Calculated properties

We ran DFT-r2SCAN on a neutral Au vacancy in SrAu2In2 in #62 and found that its vacancy-induced Δμ_tot is 0.00 μB. We ran DFT-r2SCAN on a neutral O vacancy in Cu2MoO5 in #12 and found that its vacancy-induced Δμ_tot is 0.00 μB. We ran r2SCAN+rVV10 on a neutral Se vacancy in Mg2GeSe4 in #121 and found that its vacancy-induced Δμ_tot is 0.00 μB. When a neutral S vacancy in Ga2SiS in #122 is calculated with DFT-HSE06, the vacancy-induced Δμ_tot is 0.00 μB. When a neutral O vacancy in LaAgO2 in #166 is calculated with DFT-HSE06, the vacancy-induced Δμ_tot is 0.00 μB. We ran DFT-r2SCAN on a neutral Zn vacancy in Hf2Pd3Zn in P-3m1 and found that its vacancy-induced Δμ_tot is 0.00 μB. When a neutral Ag vacancy in AgCdInSe3 in #8 is calculated with r2SCAN+rVV10, the vacancy-induced Δμ_tot is 0.00 μB. When a neutral O vacancy in β-strontium orthosilicate in #14 is calculated with DFT-r2SCAN, the vacancy-induced Δμ_tot is 0.00 μB. When a neutral O vacancy in Ti4CO5 in #12 is calculated with DFT-r2SCAN, the vacancy-induced Δμ_tot is 1.51 μB. We ran r2SCAN+rVV10 on a neutral Se vacancy in Ba3Bi2Se6 in #12 and found that its vacancy-induced Δμ_tot is 0.00 μB. We ran DFT-r2SCAN on a neutral Ga vacancy in Mg4Ag2Ga5 in P2/m and found that its vacancy-induced Δμ_tot is 0.00 μB. When a neutral N vacancy in Ba3SnN in #194 is calculated with DFT-r2SCAN, the vacancy-induced Δμ_tot is -4.82 μB. We ran r2SCAN+rVV10 on a neutral Al vacancy in KAlTe2 in #140 and found that its vacancy-induced Δμ_tot is 1 μB. We ran DFT-r2SCAN on a neutral Ta vacancy in TaNbO4 in I41/a and found that its vacancy-induced Δμ_tot is 1 μB. We ran r2SCAN+rVV10 on a neutral Ga vacancy in BaGaBi2 in C2/c and found that its vacancy-induced Δμ_tot is 0.00 μB. When a neutral O vacancy in Sr2NiTaO6 in #87 is calculated with DFT-r2SCAN, the vacancy-induced Δμ_tot is 2 μB. We ran r2SCAN+rVV10 on a neutral I vacancy in CaInI3 in Cmcm and found that its vacancy-induced Δμ_tot is 1 μB. We ran r2SCAN+rVV10 on a neutral Se vacancy in LiSr2Cu2O2Se2 in #139 and found that its vacancy-induced Δμ_tot is 3.25 μB. When a neutral Co vacancy in Fe8Co in #139 is calculated with DFT-r2SCAN, the vacancy-induced Δμ_tot is -1.13 μB. When a neutral O vacancy in Y2Ge2O7 in P43212 is calculated with DFT-r2SCAN, the vacancy-induced Δμ_tot is 0.00 μB. When a neutral O vacancy in kanonaite (MnAlSiO5) is calculated with DFT-r2SCAN, the vacancy-induced Δμ_tot is 0.00 μB. We ran DFT-r2SCAN on a neutral O vacancy in cesium pentatitanate in #12 and found that its vacancy-induced Δμ_tot is 0.00 μB. We ran DFT-r2SCAN on a neutral Fe vacancy in Hf3MnFe8 in P3m1 and found that its vacancy-induced Δμ_tot is -1.71 μB. When a neutral O vacancy in Ti3SnO8 in #65 is calculated with DFT-r2SCAN, the vacancy-induced Δμ_tot is 0.00 μB. When a neutral N vacancy in La2AgN in #63 is calculated with DFT-r2SCAN, the vacancy-induced Δμ_tot is 1.8 μB. We ran r2SCAN+rVV10 on a neutral Pb vacancy in CaPbSe2 in #166 and found that its vacancy-induced Δμ_tot is 0.00 μB. We ran DFT-r2SCAN on a neutral O vacancy in InVO2 in #12 and found that its vacancy-induced Δμ_tot is 0.74 μB. When a neutral Se vacancy in copper magnesium tin selenide in #82 is calculated with DFT-r2SCAN, the vacancy-induced Δμ_tot is 0.00 μB. We ran DFT-r2SCAN on a neutral La vacancy in LaBiSe in #129 and found that its vacancy-induced Δμ_tot is 0.00 μB. When a neutral Zn vacancy in Cd2ZnS3 in #44 is calculated with DFT-r2SCAN, the vacancy-induced Δμ_tot is 0.00 μB. We ran r2SCAN+rVV10 on a neutral Te vacancy in Ag2ZnSiTe4 in #82 and found that its vacancy-induced Δμ_tot is 0.00 μB. When a neutral O vacancy in Sr2IrO4 in I41/acd is calculated with r2SCAN+rVV10, the vacancy-induced Δμ_tot is 0.25 μB.